NiH, (001) surface slab, about 11 Å thick, with Co for the outermost Ni by WC => E_vac − E_F 4.93 eV